the reaction NH2* → NH* + H* on Si/Ti-terminated C54-TiSi2(131) (axes a < b < c) by optB88-vdW//rev-vdW-DF2 (remark: not checked against measurements) → ΔEr (each adsorbed species calculated separately) -0.40 eV
the reaction H2O* + F* → HF* + OH* on Mo(111) by rev-vdW-DF2 (remark: not checked against measurements) → ΔEr (each adsorbed species calculated separately) 0.45 eV
reaction CuO(iPr-amd)* → Cu(iPr-amd)* + O* on Cu(111), iPr-amd: N,N'-diisopropylacetamidinate by optB88-vdW//rev-vdW-DF2 (remark: this method puts whole depositions too far uphill) → ΔEr (each adsorbed species calculated separately) 0.49 eV
the reaction O2* → 2 O* on Ru(10-15) by r²SCAN+rVV10//rev-vdW-DF2 (remark: not checked against measurements) → ΔEr (each adsorbed species calculated separately) -3.83 eV
CH2NCH* → CH2NC* + H* on the N-terminated ε-TaN(10-11) surface by rev-vdW-DF2 (remark: not checked against measurements) → ΔEr (each adsorbed species calculated separately) 0.20 eV
reaction ScCp2* + H* → Sc(Cp)* + CpH* on Al/Sc-terminated Al3Sc(111) by RPBE//rev-vdW-DF2 (remark: this method puts whole depositions too far uphill) → ΔEr (each adsorbed species calculated separately) 0.61 eV
reaction Mo((CH3)3CN)2(N(CH3)2)(NH2)* + H* → Mo((CH3)3CN)2(NH2)* + HN(CH3)2* on Mo/N-terminated β-Mo2N(001) by RPBE//rev-vdW-DF2 (remark: this method puts whole depositions too far uphill; the program warned about an electronic state) → ΔEr (each adsorbed species calculated separately) 0.20 eV
the reaction CH3C(O)NCH* + O* → CH3C(O)NC* + OH* on Ir(111) by optB88-vdW//rev-vdW-DF2 (remark: not checked against measurements) → ΔEr (each adsorbed species calculated separately) -0.03 eV
bare W(110), reaction Hf(NMe2)4 → Hf(NMe2)3* + NMe2* (Hf(NMe2)4 = tetrakis(dimethylamido)hafnium) at a full inhibitor layer of thiophene (bound by thiophene → C4H4S*; 2.7 per nm²), 1.48 nm² cell by r²SCAN+rVV10 (remark: not checked against measurements; other bonds change too) → E(adsorbed products) − E(separated reactants) -0.80 eV
H-terminated Si(001)-(2×1) except at the reaction site, reaction BCl3(g) → BCl2* + Cl* (dissociative adsorption) at the two atoms of one dimer (bare Si and bare Si), periodic surface cell, 2.36 nm² by r²SCAN+rVV10 (remark: not checked against measurements) → energy of the product relative to the separated reactants -2.49 eV
the reaction CCCCC* → CCC* + C2* on Ni-terminated δ-Ni2Si(100) (axes b < a < c) by optB88-vdW//rev-vdW-DF2 (remark: not checked against measurements) → ΔEr (each adsorbed species calculated separately) 0.52 eV
dimerized (100) face of Si0.5Ge0.5 (2×1 reconstruction, every dimer atom singly Cl-terminated), reaction GeH4 → GeH3* + H*, simulation cell cross-section 1.22 nm² by optB88-vdW//r²SCAN+rVV10 (remark: not checked against measurements; one random arrangement of the alloy) → E(adsorbed products) − E(separated reactants) 0.30 eV
amorphous Al2O3 with 7.2 OH per nm², reaction O-H* + SiH3Cl → O-SiH3* + HCl, 1.11 nm² cell by ωB97M-V//r²SCAN+rVV10 (remark: not checked against measurements; one patch of a glass that a learned potential made; other bonds change too; the slab has a lower form) → E(adsorbed products) − E(separated reactants) -0.69 eV, overall reaction energy, separated reactants to separated products -0.49 eV, by-product desorption energy 0.20 eV
α-cristobalite SiO2(101) with 4.9 single silanols per nm², etch step (*NH)(*O)2SiF + H(g) → (*O)2SiHF + *NH• (H• breaking the Si-N back bond, from the Si side; NH in place of one of the site's O neighbours), 1.63 nm² cell by HSE06-D3(BJ)//r²SCAN+rVV10 (remark: not checked against measurements; the product is barely a minimum) → E(product) − E(separated reactants) 1.68 eV
elementary step RhH(PF3)4* + * → RhH(PF3)3* + PF3* on Rh(111) by r²SCAN+rVV10//rev-vdW-DF2 (remark: this method puts whole depositions too far uphill; an adsorbed state has a lower form, perhaps behind a barrier; the slab's lower magnetic state isn't used) → ΔEr (each adsorbed species calculated separately) -2.27 eV
amorphous Ta2O5 surface with an OH density of 4.7 nm⁻², reaction O-H* + Hf(NMe2)4 → O-Hf(NMe2)3* + HNMe2 (Hf(NMe2)4 = tetrakis(dimethylamido)hafnium) at a full inhibitor layer of acetylacetone (enol) (bound by Hacac + OH* → C5H7O2* + H2O; 3.1 per nm²), simulation cell cross-section 1.27 nm² by r²SCAN+rVV10 (remark: not checked against measurements; one patch of a glass that a learned potential made; the separated products may be too high; the slab has a lower form) → overall reaction energy, separated reactants to separated products -1.83 eV
cleavage of hydrogen from surface-bound COOH, with CO2 and H both staying adsorbed, on tetragonal MoSi2(112) terminated by silicon by rev-vdW-DF2 (remark: not checked against measurements) → ΔEr (each adsorbed species calculated separately) -0.84 eV
reaction Hf(N(CH3)2)2N* → Hf(N(CH3)2)2* + N* on Hf/N-terminated HfN(100) by r²SCAN+rVV10//rev-vdW-DF2 (remark: this method puts whole depositions too far uphill; the program warned about an electronic state) → ΔEr (each adsorbed species calculated separately) 2.53 eV
the reaction HN(CH3)2* → CH3NHCH2* + H* on Ni(111) by r²SCAN+rVV10//rev-vdW-DF2 (remark: not checked against measurements) → ΔEr (each adsorbed species calculated separately) 0.01 eV
decomposition of surface-bound Al(N(CH3)2)(C5H5) into adsorbed Al(N(CH3)2) and cyclopentadienyl fragments on the (110) face of RhAl terminated by aluminum and rhodium by optB88-vdW//rev-vdW-DF2 (remark: this method puts whole depositions too far uphill) → ΔEr (each adsorbed species calculated separately) 0.00 eV
clean GaN (10-10) facet, reaction Be (adatom) + Ga (top layer) → Be (top layer) + Ga (adatom) (an adatom's exchange into the top layer), periodic surface cell, 1.32 nm² by HSE06-D3(BJ)//r²SCAN+rVV10 (remark: not checked against measurements) → energy change of the reaction -2.00 eV
surface reaction CH2CCHC_ads → CHCCHC_ads + H_ads on IrAl(110), Al/Ir termination by RPBE//rev-vdW-DF2 (remark: not checked against measurements) → ΔEr (each adsorbed species calculated separately) -0.18 eV
amorphous TiO2 surface with an OH density of 4.1 nm⁻², reaction [C6H5N]H* + Ru(EtCp)2 → [C6H5N]Ru(EtCp)* + EtCpH (Ru(EtCp)2 = bis(ethylcyclopentadienyl)ruthenium) at a full inhibitor layer of aniline (bound by aniline + OH* → C6H6N* + H2O; 2.7 per nm²), less one molecule per cell,, simulation cell cross-section 1.46 nm² by HSE06-D3(BJ)//r²SCAN+rVV10 (remark: not checked against measurements; one patch of a glass that a learned potential made) → E(adsorbed products) − E(separated reactants) 0.47 eV